Simulation summary

PBEsol+D3(BJ) gives Ag$_{4}$Zn$_{2}$InGa (No. 65) a V/N of 15.8 Å^3/atom.
PET-OMAD-S (machine-learned potential) predicts that Al$_{2}$B$_{3}$P$_{5}$ (No. 44) has a V/N of 14.6 Å^3/atom.
HSE12 predicts that LaCo2Ge2 (I4/mmm) (remark: without LO-TO splitting) has a highest Γ-point phonon frequency of 297 1/cm.
CAM-B3LYP+SOC gives Y2Sc2AlN5 (R3m) (-2% uniaxial strain along [1-100]) a calculated min. direct gap of 4.891 eV, an energy relative to the unstrained structure of 4.490 meV/atom and an applied uniaxial stress (σ > 0 for tension) of -6.155 GPa.
r²SCAN predicts that Zr$_{2}$Ti$_{2}$PbSn (No. 107) has a formation energy per atom of -0.37 eV per atom.
MACE-MPA-0 (machine-learned potential) predicts that ordered ZnS$_{0.5}$Te$_{0.5}$ (No. 160) has a minimum optical phonon frequency ω$_{min}$ at the Γ point (imaginary modes negative) of 31.21 1/cm.
r2SCAN+D4 gives SrCd$_{2}$TeO$_{6}$ (No. 148) an electron effective mass m* of 0.31 m_0.
GGA-PBEsol gives SnPb$_{2}$SiO$_{8}$ (No. 71) (remark: without LO-TO splitting) a highest Γ-point phonon frequency of 731 1/cm.
HISS+SOC gives NiCuTe (No. 216) (-1% biaxial strain in the (001) plane) a minimum optical phonon frequency ω$_{min}$ at the Γ point (imaginary modes negative) of 117.2 1/cm.
LDA predicts that Ca$_{2}$Zn$_{4}$AlGa$_{3}$ (No. 21) has a calculated energy gap of 0.00 eV.
r2SCAN+rVV10 gives SnMoS$_{2}$Se$_{2}$ (No. 156) a density of states within about 0.4 eV of the Fermi energy of 0.342 states/eV per atom.
HSE06 predicts that Li$_{2}$InGaO$_{4}$ (No. 82) has a calculated energy gap of 3.94 eV.
GGA-PBEsol predicts that cubic tin dioxide (No. 205) has a minimum optical phonon frequency ω$_{min}$ at the Γ point (imaginary modes negative) of 95.79 1/cm.
MACE-MPA-0 (machine-learned potential) predicts that RbKBaSrI$_{6}$ (No. 146) has a V/N of 53.2 Å^3/atom.
GGA-PBEsol gives Ba2SiGeO6 (P21) (remark: doubtful) an average distance from each atom to its closest neighbor of 1.861 Å.
GGA-PBEsol predicts that zinc blende mercury selenide (No. 216) (-3% biaxial strain in the (111) plane, other dimensions held) has an energy relative to the unstrained structure of 20.58 meV/atom and an average in-plane stress (tensile positive) of -3.979 GPa.